With DFT-PBEsol, we obtain for NbTi3O8 (P63mc) a heat of formation of -2.9 eV atom⁻¹.
Calculations on InGaAlAs3 (indium gallium aluminum arsenide) (Fdd2, orthorhombic) with PBE+D3(BJ) (remark: doubtful: it includes the strain energy of another functional's geometry) yield a heat of formation of -0.3 eV atom⁻¹.
With PET-MAD-S 1.6 (machine-learned potential), we obtain for HfTiGe2 (hafnium titanium germanide) (Pmma, orthorhombic) a heat of formation of -0.4 eV atom⁻¹.
With DFT-r2SCAN, we obtain for KTiH3 (potassium titanium hydride) (Pm-3m, cubic) (remark: not the ground state; doubtful: it includes the strain energy of another functional's geometry) a heat of formation of -0.2 eV atom⁻¹.
With DFT-PBE, we obtain for LaAgCu intermetallic (P-6m2, hexagonal) a heat of formation of -0.2 eV atom⁻¹.
Calculations on NbW (Cmmm) with PET-OMat-S (machine-learned potential) yield a heat of formation of 0.0 eV atom⁻¹.
With DFT-PBE, we obtain for Na2YAuCl6 (sodium yttrium gold chloride) (Fm-3m, cubic) a heat of formation of -1.5 eV atom⁻¹.
Calculations on Pb2ZrSnO6 (Pmm2) with MACE-MPA-0 (machine-learned potential) yield a heat of formation of -2.1 eV atom⁻¹.
With DFT-PBE, we obtain for Au3Zn intermetallic (Pm-3m, cubic) a heat of formation of -0.1 eV atom⁻¹.
With PET-MAD-S 1.6 (machine-learned potential), we obtain for K2Se4SiZn (I-4, tetragonal) a heat of formation of -1.0 eV atom⁻¹.
Calculations on Sn2SSe2Te (P3m1) with DFT (LDA) (remark: doubtful: it includes the strain energy of another functional's geometry) yield a heat of formation of -0.1 eV atom⁻¹.
Calculations on Sr2TiBiO6 (P4/mmm) with DFT-PBE yield a heat of formation of -2.4 eV atom⁻¹.
With DFT-PBEsol, we obtain for In2AlN2As (P3m1) a heat of formation of -0.1 eV atom⁻¹.
Calculations on MgGeO3 (Cm) with PBEsol+D3(BJ) (remark: doubtful: it includes the strain energy of another functional's geometry) yield a heat of formation of -2.0 eV atom⁻¹. In the lab, MgGeO3 (phase not stated) shows a formation enthalpy of -1208.3 kJ/mol (298 K).
Calculations on LiNaNbSe6Ta (R3, rhombohedral) with DFT-PBE yield a heat of formation of -0.7 eV atom⁻¹.
Calculations on ZrS2 (zirconium sulfide) (Fm-3m, cubic) with PBE+D3(BJ) yield a heat of formation of -1.4 eV atom⁻¹. Experimentally, ZrS2 (hexagonal, P-3m1) has a formation enthalpy of -577.4 kJ/mol (298 K).
Calculations on GeHf3O8 (P-4m2, tetragonal) with DFT-r2SCAN (remark: doubtful: it includes the strain energy of another functional's geometry) yield a heat of formation of -3.2 eV atom⁻¹.
Calculations on CuFe2Sn2 (Pmma) with DFT-PBE yield a heat of formation of 0.0 eV atom⁻¹.
With SevenNet-0 (machine-learned potential), we obtain for Fe2CoPdNi4 (Pmmm) a heat of formation of 0.0 eV atom⁻¹.
Calculations on Hg2Mn2N (mercury manganese nitride) (Cmmm, orthorhombic) with PET-OMat-S (machine-learned potential) yield a heat of formation of 0.6 eV atom⁻¹.
With vdW-DF-cx, we obtain for NaLiFe2F6 (Amm2) (spins ferromagnetic) a heat of formation of -2.4 eV atom⁻¹.
With DFT-PBE, we obtain for CsCl-type NbRu (remark: doubtful: it includes the strain energy of another functional's geometry) a heat of formation of -0.2 eV atom⁻¹.
With DFT (LDA), we obtain for Sc2GaN3 (scandium gallium nitride) (C2/m, monoclinic) (remark: doubtful: it includes the strain energy of another functional's geometry) a heat of formation of -1.6 eV atom⁻¹.
With DFT-r2SCAN, we obtain for MgTi2P2Cl2 (Cm) (remark: doubtful: it includes the strain energy of another functional's geometry) a heat of formation of -1.1 eV atom⁻¹.